Simulation summary

Task: estimate the r2SCAN+U result for V2O3F (Cmcm).
Answer: effective density of states at the valence band edge at 300 K 5.4e+19 per cm³, energy separation to the next valence band of the same spin 0.00 eV and ΔE to VB top of opposite spin 1.90 eV

Task: estimate the r2SCAN+rVV10 result for USr3S7 (Imm2).
Answer: effective density of states at the valence band edge at 300 K 1.9e+20 per cm³, energy separation to the next valence band of the same spin 0.12 eV and ΔE to VB top of opposite spin 1.09 eV

Task: estimate the r2SCAN+U result for V6Fe4Cu3O24 (P1).
Answer: effective density of states at the valence band edge at 300 K 8.2e+20 per cm³, energy separation to the next valence band of the same spin 0.09 eV and ΔE to VB top of opposite spin 0.00 eV

Q: What does r²SCAN give for MoNpTlO6 (P-31c)?
A: The effective density of states at the valence band edge at 300 K is 7e+20 per cm³, the energy separation to the next valence band of the same spin is 0.00 eV and the ΔE to VB top of opposite spin is 0.82 eV.

Q: What does r2SCAN+U give for Ce2Na2Br7 (Imm2)?
A: The effective density of states at the valence band edge at 300 K is 1.5e+21 per cm³ and the energy separation to the next valence band of the same spin is 1.05 eV.

Task: estimate the r2SCAN+U result for MoCaF6 (R-3).
Answer: effective density of states at the valence band edge at 300 K 1.9e+21 per cm³ and energy separation to the next valence band of the same spin 0.00 eV

Task: estimate the r2SCAN+rVV10 result for RbNp2Cl7 (Cmmm).
Answer: effective density of states at the valence band edge at 300 K 5e+20 per cm³, energy separation to the next valence band of the same spin 0.01 eV and ΔE to VB top of opposite spin 2.21 eV

Task: estimate the r2SCAN+rVV10 result for C8H12CuN6O6 (P-1).
Answer: effective density of states at the valence band edge at 300 K 1.1e+21 per cm³, energy separation to the next valence band of the same spin 0.81 eV and ΔE to VB top of opposite spin 0.35 eV

Q: What does r2SCAN+U give for Ca2La8Cr5Ti5O30 (P-1)?
A: The effective density of states at the valence band edge at 300 K is 2.8e+20 per cm³, the energy separation to the next valence band of the same spin is 0.01 eV and the ΔE to VB top of opposite spin is 1.98 eV.

Q: What does r2SCAN+rVV10 give for NbLi2Br6 (R-3)?
A: The effective density of states at the valence band edge at 300 K is 1.6e+20 per cm³, the energy separation to the next valence band of the same spin is 1.64 eV and the ΔE to VB top of opposite spin is 1.68 eV.

Q: What does r²SCAN give for PuPtAcO6 (P-31c)?
A: The effective density of states at the valence band edge at 300 K is 7.7e+20 per cm³, the energy separation to the next valence band of the same spin is 0.00 eV and the ΔE to VB top of opposite spin is 0.24 eV.

Task: estimate the r2SCAN+U result for V2GaO6 (Cm).
Answer: effective density of states at the valence band edge at 300 K 6.6e+20 per cm³, energy separation to the next valence band of the same spin 2.17 eV and ΔE to VB top of opposite spin 1.99 eV